First-principles data

PBEsol run on BeAu2GeSe4 (space group Ama2, No. 40) finished: density = 7.188 g/cm³, average nearest-neighbour interatomic distance = 2.330 Å, a-axis length = 8.437 Å, b = 8.070 Å, cell length c = 10.74 Å, average Au-site bond length (4 nearest neighbors) = 2.562 Å
r2SCAN run on Mg4PdRh (space group Cmmm, No. 65) finished: density = 4.888 g/cm³, average nearest-neighbour interatomic distance = 2.684 Å, a-axis length = 4.452 Å, b = 10.52 Å, cell length c = 4.446 Å, average Pd-site bond length (8 nearest neighbors) = 2.687 Å
r2SCAN run on CoAl6Ge2 (space group P-62c, No. 190) finished: density = 4.273 g/cm³, average nearest-neighbour interatomic distance = 2.505 Å, a-axis length = 6.617 Å, cell length c = 7.504 Å
r2SCAN run on Nb3In (space group Pm-3n), -1% biaxial strain in the (001) plane finished: density = 8.827 g/cm³, average nearest-neighbour interatomic distance = 2.699 Å, minimum first-shell distance around In = 2.947 Å, distance from In to its farthest first-shell neighbor = 2.976 Å, strain component in the direction normal to (001) = 1.055 %